Calculations on a neutral Ni-on-Fe antisite (next to 4 Fe and 8 Ni) in CrFe5Ni6 [C2/m] (24-atom cell, from the pure elements) with HSE (remark: doubtful: it includes the strain energy of another functional's geometry) yield a formation energy of -0.72 eV.